r2SCAN+SOC run on Mg4Sc5Au (space group P4/mmm), neutral vacant Au site (Va_Au), 40-atom supercell, referenced to the pure elements finished: formation energy = 2.73 eV
optB88-vdW run on Hf6VSb2 (space group P31m), neutral antisite vanadium on the Sb sublattice, 27-atom supercell, referenced to the pure elements (remark: doubtful: it includes the strain energy of another functional's geometry) finished: formation energy = 2.33 eV
DFT-r2SCAN run on GaAl6P6As (space group R3m), neutral antisite As on the P sublattice (As_P) (site 6 of 6), 42-atom supercell, referenced to the pure elements finished: formation energy = 0.26 eV
DFT-r2SCAN run on CoNbGe2 (space group P4/nmm), neutral Ge interstitial (Ge_i), 32-atom supercell, referenced to the pure elements finished: formation energy = 5.08 eV
DFT-r2SCAN run on LaZrN2 (space group R-3m), neutral vacant N site (Va_N), 28-atom supercell, referenced to the pure elements finished: formation energy = 3.73 eV
DFT-r2SCAN run on ordered Pb2SnS1.5Se1.5 (space group Pmm2), neutral vacant S site (Va_S) (site 1 of 3), 24-atom supercell, referenced to the pure elements finished: formation energy = 2.32 eV
r2SCAN+SOC run on V13Pd3 (space group Amm2), neutral vacant vanadium site (Va_V) (site 4 of 7), V-rich environment, 32 atoms per supercell (remark: doubtful: it includes the strain energy of another functional's geometry) finished: formation energy = 2.96 eV
r2SCAN+rVV10 run on KInTe2 (space group I4/mcm), neutral antisite Te on the In sublattice (Te_In), 32-atom supercell, referenced to the pure elements finished: formation energy = 2.70 eV
DFT-HSE06 run on In5GaP3As3 (space group Pm), neutral Ga-on-In antisite (site 5 of 5), 24-atom cell, from the pure elements (remark: doubtful: it includes the strain energy of another functional's geometry) finished: formation energy = -0.04 eV
optB88-vdW run on Sr5BiAs2 (space group I4/mcm), neutral As vacancy, 32-atom cell, from the pure elements (remark: doubtful: it includes the strain energy of another functional's geometry) finished: formation energy = 3.59 eV
DFT-r2SCAN run on Fe5Ge (space group P-3m1), neutral Fe-on-Ge antisite, 36-atom cell, Fe-rich finished: formation energy = -0.32 eV
vdW-DF3-opt1 run on ordered Sn0.4375Ge0.5625 (space group P3m1), neutral vacant Sn site (Va_Sn) (site 7 of 7), Ge-rich environment, 48 atoms per supercell (remark: doubtful: it includes the strain energy of another functional's geometry) finished: formation energy = 1.87 eV
DFT-r2SCAN run on Co9B2Si4 (space group I-42m), neutral vacant Co site (Va_Co) (12-fold site), 30-atom supercell, referenced to the pure elements finished: formation energy = 1.51 eV
BEEF-vdW run on LiFePb2O6 (space group R3), neutral vacant Li site (Va_Li), 40-atom supercell, referenced to the pure elements (remark: doubtful: it includes the strain energy of another functional's geometry) finished: formation energy = 3.76 eV
DFT-PBEsol run on Ca6Zn5Sn (space group Immm), neutral interstitial C (C_i), 24-atom supercell, referenced to the pure elements finished: formation energy = 1.14 eV
PET-OMat-S (machine-learned potential) run on BaAg2CuF8 (space group I-4), neutral Cu interstitial (Cu_i), 24-atom supercell, referenced to the pure elements (remark: doubtful: the cell, or its vacuum, may be too small for this result) finished: formation energy = -1.56 eV